r2SCAN+rVV10 and r2SCAN run on Ag1 Al1 In4 Se8 (P-42m, tetragonal) finished: largest shear thickness coupling k2 = 3.3 %, largest clamped film e31f = 0.31 C/m², largest harvesting figure = 1.1 GPa
r2SCAN+rVV10 and r2SCAN run on K2SrCdSb2 (Pmc21) finished: largest shear thickness coupling k2 = 6.4 %, largest clamped film e31f = 0.51 C/m², largest harvesting figure = 2.0 GPa
r2SCAN+rVV10 and r2SCAN run on O17 Pb15 Ti1 (Pmm2, orthorhombic) finished: largest shear thickness coupling k2 = 1.3 %, largest clamped film e31f = 0.10 C/m², largest harvesting figure = 0.1 GPa
r2SCAN+rVV10 and r2SCAN run on ordered Hg0.5Cd0.5S (P-4m2, tetragonal) finished: largest shear thickness coupling k2 = 10.8 %, largest clamped film e31f = 0.70 C/m², largest harvesting figure = 3.6 GPa
r2SCAN run on BaAlSi5O2N7 (P1) finished: largest shear thickness coupling k2 = 5.3 %, largest clamped film e31f = 1.30 C/m², largest harvesting figure = 13.3 GPa
r2SCAN+rVV10 and r2SCAN run on Ba2SnS4 (Ama2) finished: largest shear thickness coupling k2 = 9.6 %, largest clamped film e31f = 0.56 C/m², largest harvesting figure = 3.3 GPa
r2SCAN and HSE06 run on Al1 Cr4 Ni1 S8 (F-43m, cubic) finished: largest shear thickness coupling k2 = 0.1 %, largest clamped film e31f = 0.06 C/m², largest harvesting figure = 0.04 GPa
r2SCAN run on Ga3 Ge2 Nb1 O14 Sr3 (P321, trigonal) finished: largest shear thickness coupling k2 = 3.0 %, largest clamped film e31f = 0.53 C/m², largest harvesting figure = 2.6 GPa
r2SCAN run on lithium dihydrogen phosphate (Pna21, orthorhombic) finished: largest shear thickness coupling k2 = 3.3 %, largest clamped film e31f = 0.09 C/m², largest harvesting figure = 0.19 GPa
r2SCAN+rVV10 and r2SCAN run on POF (P21) finished: largest shear thickness coupling k2 = 7.2 %, largest clamped film e31f = 0.22 C/m², largest harvesting figure = 1.2 GPa
r2SCAN+rVV10 and r2SCAN run on Mo2Te3Se (P3m1) finished: largest shear thickness coupling k2 = 0.4 %, largest clamped film e31f = 0.05 C/m², largest harvesting figure = 0.02 GPa
r2SCAN run on Cu3NbTeSe3 (R3m) finished: largest shear thickness coupling k2 = 1.0 %, largest clamped film e31f = 0.16 C/m², largest harvesting figure = 0.38 GPa
r2SCAN+rVV10 and r2SCAN run on β-copper(I) tetraiodomercurate(II) finished: largest shear thickness coupling k2 = 6.0 %, largest clamped film e31f = 0.26 C/m², largest harvesting figure = 0.79 GPa
r2SCAN run on Ba1 Be2 O7 Si2 (Pmn21, orthorhombic) finished: largest shear thickness coupling k2 = 0.5 %, largest clamped film e31f = 0.28 C/m², largest harvesting figure = 0.97 GPa
r2SCAN run on Sc2(SeO3)3·3H2O (R3c, rhombohedral) finished: largest shear thickness coupling k2 = 6.1 %, largest clamped film e31f = 0.32 C/m², largest harvesting figure = 1.5 GPa
r2SCAN run on As2 Ga2 O7 Sr1 (R32, rhombohedral) finished: largest shear thickness coupling k2 = 0.5 %, largest clamped film e31f = 0.20 C/m², largest harvesting figure = 0.41 GPa
r2SCAN run on AgMg2InS4 (I-42m) finished: largest shear thickness coupling k2 = 4.4 %, largest clamped film e31f = 0.31 C/m², largest harvesting figure = 1.5 GPa
r2SCAN+rVV10 and r2SCAN run on ordered Mg0.5Cd0.5Se (I-42d, tetragonal) finished: largest shear thickness coupling k2 = 3.3 %, largest clamped film e31f = 0.26 C/m², largest harvesting figure = 0.92 GPa
r2SCAN run on ZnO (R3m) finished: largest shear thickness coupling k2 = 12.9 %, largest clamped film e31f = 1.10 C/m², largest harvesting figure = 13.6 GPa
r2SCAN+rVV10 and r2SCAN run on BaAg2SiSe2S2 (C2) finished: largest shear thickness coupling k2 = 0.6 %, largest clamped film e31f = 0.22 C/m², largest harvesting figure = 0.41 GPa
r2SCAN and HSE06 run on melilite-type Sr2CuSi2O7 finished: largest shear thickness coupling k2 = 1.6 %, largest clamped film e31f = 0.26 C/m², largest harvesting figure = 0.9 GPa
r2SCAN run on AgCNH2S2 (I-42d, tetragonal) finished: largest shear thickness coupling k2 = 0.7 %, largest clamped film e31f = 0.10 C/m², largest harvesting figure = 0.13 GPa
r2SCAN run on Ga1 Ni1 Ta1 (F-43m, cubic) finished: largest shear thickness coupling k2 = 0.2 %, largest clamped film e31f = 0.24 C/m², largest harvesting figure = 0.22 GPa
r2SCAN run on aluminum niobate (Pnc2, orthorhombic) finished: largest shear thickness coupling k2 = 13.4 %, largest clamped film e31f = 1.96 C/m², largest harvesting figure = 18.9 GPa
r2SCAN run on Al1 Ca2 In1 O5 (Cmc21, orthorhombic) finished: largest shear thickness coupling k2 = 5.4 %, largest clamped film e31f = 0.84 C/m², largest harvesting figure = 5.3 GPa
r2SCAN+U and PBEsol+U run on Co3 Mn1 Te4 (P-43m, cubic) finished: largest shear thickness coupling k2 = 3.2 %, largest clamped film e31f = 0.27 C/m², largest harvesting figure = 0.65 GPa
r2SCAN run on Ge2 La6 S14 Zn1 (P3, trigonal) finished: largest shear thickness coupling k2 = 4.9 %, largest clamped film e31f = 0.75 C/m², largest harvesting figure = 2.1 GPa
r2SCAN run on InGa7As8 (F-43m) finished: largest shear thickness coupling k2 = 0.8 %, largest clamped film e31f = 0.23 C/m², largest harvesting figure = 0.4 GPa
r2SCAN run on GeB4O7 (Pmn21) finished: largest shear thickness coupling k2 = 5.4 %, largest clamped film e31f = 0.87 C/m², largest harvesting figure = 10.2 GPa
r2SCAN and HSE06 run on Gd3 O6 Sc1 (Cmc21, orthorhombic) finished: largest shear thickness coupling k2 = 2.7 %, largest clamped film e31f = 0.58 C/m², largest harvesting figure = 2.4 GPa
r2SCAN run on Al2 S5 Sn2 (Pna21, orthorhombic) finished: largest shear thickness coupling k2 = 4.2 %, largest clamped film e31f = 0.47 C/m², largest harvesting figure = 1.1 GPa
r2SCAN+rVV10 and r2SCAN run on ordered CdTe0.75Se0.25 (Pmm2, orthorhombic) finished: largest shear thickness coupling k2 = 0.8 %, largest clamped film e31f = 0.13 C/m², largest harvesting figure = 0.2 GPa